Computed values

## an O vacancy with added H near the interface of SiO2 on the polar faces of 4H-SiC, 0.9 Å into the amorphous SiO2 from interface 1, the Si face, (0001), of 4H-SiC against SiO2
r2SCAN meta-GGA results
remark: one site in one model; a metastable level in HSE06; the passivant doesn't stay bonded at the defect; the same calculation in HSE06 missed its lab check
defect level (+3/+2) above EV of 4H-SiC: 0.36 eV